DFT results

antipolar orthorhombic Pbca Hf0.5Zr0.5O2 with cation fractions of 3.12% indium and 3.12% tantalum, relaxed lattice parameters and positions (zero stress), one Hf15Zr15InTaO64 SQS, no configurational averaging by r2SCAN meta-GGA (remark: not checked against measurements) → minimum pseudocubic lattice parameter 5.023 Å, intermediate edge length of the pseudocubic cell 5.080 Å, longest pseudocubic lattice parameter 5.246 Å
P42/nmc tetragonal Hf0.5Zr0.5O2, Ba on 3.12% of cation sites, compensating O vacancies on 1.56% of O sites, in-plane cell vectors of the polar phase's (111) plane scaled by -2% biaxial strain, own orientation of lowest energy, one special quasi-random Zr16Hf15BaO63 cell by r2SCAN+rVV10 (remark: not checked against measurements; the tetragonal cell is distorted, and is tetragonal only on average) → minimum pseudocubic lattice parameter 5.107 Å, intermediate edge length of the pseudocubic cell 5.119 Å, longest pseudocubic lattice parameter 5.186 Å
polar Pca2₁ phase of Hf0.5Zr0.5O2 with 6.25 cat.% Sc and compensating vacancies on 1.56% of O sites, in-plane cell vectors of the polar phase's (111) plane scaled by +2% biaxial strain, own orientation of lowest energy, one special quasi-random Hf15Zr15Sc2O63 cell by r2SCAN+rVV10 (remark: not checked against measurements) → minimum pseudocubic lattice parameter 5.077 Å, intermediate edge length of the pseudocubic cell 5.112 Å, longest pseudocubic lattice parameter 5.284 Å
P42/nmc ZrO2 containing 6.25 cation% Al, 3.12 cation% Ce and compensating vacancies on 1.56% of O sites, relaxed lattice parameters and positions (zero stress), one Zr29Al2CeO63 SQS, no configurational averaging by DFT (PBEsol) (remark: not checked against measurements) → minimum pseudocubic lattice parameter 5.070 Å, intermediate edge length of the pseudocubic cell 5.089 Å, longest pseudocubic lattice parameter 5.195 Å
P42/nmc tetragonal HfO2, Al on 6.25% of cation sites, compensating O vacancies on 1.56% of O sites, in-plane cell vectors of the polar phase's (111) plane scaled by +2% biaxial strain, own orientation of lowest energy, one special quasi-random Hf30Al2O63 cell by r2SCAN+rVV10 (remark: not checked against measurements; the tetragonal cell is distorted, and is tetragonal only on average) → minimum pseudocubic lattice parameter 5.064 Å, intermediate edge length of the pseudocubic cell 5.072 Å, longest pseudocubic lattice parameter 5.229 Å
P42/nmc ZrO2 containing 6.25 cation% Al, 3.12 cation% Ge and compensating vacancies on 1.56% of O sites, relaxed lattice parameters and positions (zero stress), one Zr29Al2GeO63 SQS, no configurational averaging by DFT (PBEsol) (remark: not checked against measurements) → minimum pseudocubic lattice parameter 5.062 Å, intermediate edge length of the pseudocubic cell 5.068 Å, longest pseudocubic lattice parameter 5.163 Å
HfO2 with the monoclinic P21/c structure, Sr acceptors on 3.12% of the cation sublattice, O-site vacancies (1.56%) providing charge compensation, in-plane cell vectors of the polar phase's (111) plane scaled by -1% biaxial strain, own orientation of lowest energy, one special quasi-random Hf31SrO63 cell by r2SCAN+rVV10 (remark: not checked against measurements; the monoclinic phase is strongly distorted) → minimum pseudocubic lattice parameter 5.047 Å, intermediate edge length of the pseudocubic cell 5.151 Å, longest pseudocubic lattice parameter 5.371 Å
tetragonal (P42/nmc) ZrO2 with Si on 12.5% of the cation sites, with the dopants filling adjacent cation planes in turn, normal to the polar phase's c axis, stress-free, Zr28Si4O64 cell by HSE06 hybrid DFT (remark: not checked against measurements; the tetragonal cell is distorted, and is tetragonal only on average) → minimum pseudocubic lattice parameter 5.012 Å, intermediate edge length of the pseudocubic cell 5.030 Å, longest pseudocubic lattice parameter 5.235 Å
antipolar orthorhombic Pbca Hf0.25Zr0.75O2, relaxed lattice parameters and positions (zero stress), one Zr24Hf8O64 SQS, no configurational averaging by DFT (PBEsol) → minimum pseudocubic lattice parameter 5.014 Å, intermediate edge length of the pseudocubic cell 5.065 Å, longest pseudocubic lattice parameter 5.241 Å
P42/nmc tetragonal Hf0.5Zr0.5O2, Gd on 12.5% of cation sites, compensating O vacancies on 3.12% of O sites, in-plane cell vectors of the polar phase's (001) plane scaled by 0% biaxial strain, own orientation of lowest energy, one special quasi-random Hf14Zr14Gd4O62 cell by r2SCAN+rVV10 (remark: not checked against measurements; the tetragonal cell is distorted, and is tetragonal only on average) → minimum pseudocubic lattice parameter 5.087 Å, intermediate edge length of the pseudocubic cell 5.104 Å, longest pseudocubic lattice parameter 5.267 Å
monoclinic (P21/c) ZrO2 with Y on 3.12% of the cation sites, Sc on 3.12% of the cation sites and compensating vacancies on 1.56% of the O sites, stress-free, one quasi-random Zr30YScO63 cell by DFT (PBEsol) (remark: not checked against measurements) → minimum pseudocubic lattice parameter 5.143 Å, intermediate edge length of the pseudocubic cell 5.214 Å, longest pseudocubic lattice parameter 5.297 Å
Lu+Ta co-substituted Hf0.5Zr0.5O2 with the tetragonal P42/nmc structure (cation-site fractions: 6.25% Lu, 6.25% Ta), relaxed lattice parameters and positions (zero stress), one Hf14Zr14Lu2Ta2O64 SQS, no configurational averaging by r2SCAN+rVV10 (remark: not checked against measurements) → minimum pseudocubic lattice parameter 5.068 Å, intermediate edge length of the pseudocubic cell 5.075 Å, longest pseudocubic lattice parameter 5.192 Å
P42/nmc tetragonal HfO2, Er on 6.25% of cation sites, compensating O vacancies on 1.56% of O sites, in-plane cell vectors of the polar phase's (001) plane scaled by 0% biaxial strain, own orientation of lowest energy, one special quasi-random Hf30Er2O63 cell by DFT (PBEsol) (remark: not checked against measurements; the tetragonal cell is distorted, and is tetragonal only on average) → minimum pseudocubic lattice parameter 5.032 Å, intermediate edge length of the pseudocubic cell 5.077 Å, longest pseudocubic lattice parameter 5.240 Å
Hf0.5Zr0.5O2 with the monoclinic P21/c structure, Be acceptors on 3.12% of the cation sublattice, O-site vacancies (1.56%) providing charge compensation, in-plane cell vectors of the polar phase's (001) plane scaled by -2% biaxial strain, own orientation of lowest energy, one special quasi-random Zr16Hf15BeO63 cell by DFT (PBEsol) (remark: not checked against measurements) → minimum pseudocubic lattice parameter 4.932 Å, intermediate edge length of the pseudocubic cell 5.132 Å, longest pseudocubic lattice parameter 5.354 Å
P42/nmc tetragonal Hf0.5Zr0.5O2, Y on 6.25% of cation sites, compensating O vacancies on 1.56% of O sites, in-plane cell vectors of the polar phase's (001) plane scaled by -1% biaxial strain, own orientation of lowest energy, one special quasi-random Hf15Zr15Y2O63 cell by r2SCAN+rVV10 (remark: not checked against measurements) → minimum pseudocubic lattice parameter 5.004 Å, intermediate edge length of the pseudocubic cell 5.103 Å, longest pseudocubic lattice parameter 5.210 Å
ZrO2 with the monoclinic P21/c structure, Sc acceptors on 6.25% of the cation sublattice, O-site vacancies (1.56%) providing charge compensation, in-plane cell vectors of the polar phase's (001) plane scaled by -2% biaxial strain, own orientation of lowest energy, one special quasi-random Zr30Sc2O63 cell by DFT-LDA (remark: not checked against measurements) → minimum pseudocubic lattice parameter 4.915 Å, intermediate edge length of the pseudocubic cell 5.097 Å, longest pseudocubic lattice parameter 5.328 Å
P42/nmc tetragonal ZrO2, La on 12.5% of cation sites, compensating O vacancies on 3.12% of O sites, in-plane cell vectors of the polar phase's (111) plane scaled by -2% biaxial strain, own orientation of lowest energy, one special quasi-random Zr28La4O62 cell by DFT-LDA (remark: not checked against measurements; the tetragonal cell is distorted, and is tetragonal only on average) → minimum pseudocubic lattice parameter 5.083 Å, intermediate edge length of the pseudocubic cell 5.096 Å, longest pseudocubic lattice parameter 5.149 Å
antipolar Pbca-ZrO2 with 6.25% of the host cations replaced by silicon, in-plane cell vectors of the polar phase's (111) plane scaled by -2% biaxial strain, own orientation of lowest energy, one special quasi-random Zr30Si2O64 cell by DFT-LDA (remark: not checked against measurements) → minimum pseudocubic lattice parameter 4.955 Å, intermediate edge length of the pseudocubic cell 5.014 Å, longest pseudocubic lattice parameter 5.148 Å
P42/nmc tetragonal ZrO2, Gd on 18.8% of cation sites, compensating O vacancies on 4.69% of O sites, relaxed lattice parameters and positions (zero stress), one Zr26Gd6O61 SQS, no configurational averaging by DFT-LDA (remark: not checked against measurements; nearer to cubic than to tetragonal) → minimum pseudocubic lattice parameter 5.095 Å, intermediate edge length of the pseudocubic cell 5.099 Å, longest pseudocubic lattice parameter 5.101 Å
monoclinic (P21/c) Hf0.5Zr0.5O2 with W on 12.5% of the cation sites and compensating vacancies on 6.25% of the cation sites, stress-free, one quasi-random Zr14Hf12W4O64 cell by r2SCAN meta-GGA (remark: not checked against measurements) → minimum pseudocubic lattice parameter 5.125 Å, intermediate edge length of the pseudocubic cell 5.167 Å, longest pseudocubic lattice parameter 5.333 Å
Hf0.5Zr0.5O2 + 6.25 at.% Ga (cation basis), orthorhombic Pbca, antipolar, with 1.56% of O sites empty to balance the dopant charge, in-plane cell vectors of the polar phase's (001) plane scaled by +2% biaxial strain, own orientation of lowest energy, one special quasi-random Hf15Zr15Ga2O63 cell by r2SCAN meta-GGA (remark: not checked against measurements) → minimum pseudocubic lattice parameter 4.938 Å, intermediate edge length of the pseudocubic cell 5.139 Å, longest pseudocubic lattice parameter 5.369 Å
P42/nmc tetragonal ZrO2, Gd on 12.5% of cation sites, compensating O vacancies on 3.12% of O sites, in-plane cell vectors of the polar phase's (001) plane scaled by -2% biaxial strain, own orientation of lowest energy, one special quasi-random Zr28Gd4O62 cell by r2SCAN meta-GGA (remark: not checked against measurements; the tetragonal cell is distorted, and is tetragonal only on average) → minimum pseudocubic lattice parameter 5.019 Å, intermediate edge length of the pseudocubic cell 5.203 Å, longest pseudocubic lattice parameter 5.220 Å
Ge-doped monoclinic ZrO2 (P21/c) with 12.5% of the cations substituted and the dopants clustered on neighboring sites, Zr28Ge4O64 cell at its equilibrium lattice parameters by DFT-LDA (remark: not checked against measurements; the monoclinic phase is strongly distorted) → minimum pseudocubic lattice parameter 5.050 Å, intermediate edge length of the pseudocubic cell 5.064 Å, longest pseudocubic lattice parameter 5.299 Å
Hf0.5Zr0.5O2 with the monoclinic P21/c structure, Zn acceptors on 3.12% of the cation sublattice, O-site vacancies (1.56%) providing charge compensation, in-plane cell vectors of the polar phase's (001) plane scaled by +2% biaxial strain, own orientation of lowest energy, one special quasi-random Zr16Hf15ZnO63 cell by DFT (PBEsol) (remark: not checked against measurements) → minimum pseudocubic lattice parameter 5.132 Å, intermediate edge length of the pseudocubic cell 5.133 Å, longest pseudocubic lattice parameter 5.341 Å